YNb2O5N (space group P1, no. 1) by r2SCAN => N 2p orbital occupancy per atom 4.0, centroid of the occupied N 2p PDOS (E_VBM = 0) -1.39 eV
RhCuAgZn (space group F-43m, no. 216) by r2SCAN => formation energy -0.11 eV/atom
Na2LiBi (space group P63/mmc) by r²SCAN+rVV10 => n-type DOS effective mass 0.082 m0, electron effective density of states (Nc) at room temperature 5.9e+17 per cm³, energy separation to the next conduction band 1.92 eV, hole effective mass mp* 0.84 m0, hole density-of-states effective mass 2.3 m0, Nv at room temperature 8.8e+19 per cm³
RhIrAl2 (space group P4/mmm, no. 123) by r2SCAN => unscreened intraband plasma energy 4.69 eV, position of the lowest plasmon resonance 20.17 eV, solar absorptance of an opaque sample 48 %, T_lum (film thickness 10 nm) 33 %, hyperbolic spectral bandwidth Δ(ħω) 0.00 eV, avg. Im ε_inter for λ from 800 to 2500 nm 23
Mn2O3 (space group Pbca, no. 61) by r²SCAN+U => effective mass of electrons along the crystallographic b axis 1.7 m0, me*[001] 2.0 m0, effective electron mass in the a direction 2.5 m0
ZrAuGaAl (space group Pmmm, no. 47) by r2SCAN => color coordinate L* 76, CIE 1976 a* coordinate 2, CIELAB b* -1, colour coordinate C* (CIELAB) 2
Ca2CdO2Cl2 (space group C2/m, no. 12) by r2SCAN => mean atomic volume 19.9 Å^3/atom
Y8Sb3PTe4 (space group R-3m, no. 166) by r²SCAN+rVV10 => normalized first moment of the occupied P 3p projected density of states about EF -3.44 eV, Te 5s orbital occupancy per atom 1.6, normalized first moment of the occupied Te 5s projected density of states about EF -12.56 eV, Te 5p orbital occupancy per atom 4.6, normalized first moment of the occupied Te 5p projected density of states about EF -4.21 eV